When RbLaIr4Ge2Si2 [P4/mmm] is calculated with r²SCAN, the E_form is -0.7 eV/atom.

When LiIrGaAl [F-43m] is calculated with HSE, the calculated bandgap energy is 0.0 eV.